Computed values

## Mo2Ru (Cmme, orthorhombic), fixed Mo2Ag cell
HISS results
theoretical band gap: 0.0 eV

## Ti3RhAl3Sn2 (P-62m, hexagonal), fixed Sc3RhAl3Sn2 cell
HSE06 results
density of states within about 0.2 eV of the Fermi level: 0.304 states/eV per atom
spin polarisation near the Fermi level: 24.10 %
largest spin moment on one atom: 0.985 μB

## Ti3Sb (Cmcm, orthorhombic)
PBEsol results
bulk modulus: 131 GPa

## wurtzite cadmium selenide
LDA results
lowest optical phonon at the zone centre (negative if imaginary): 32.79 cm⁻¹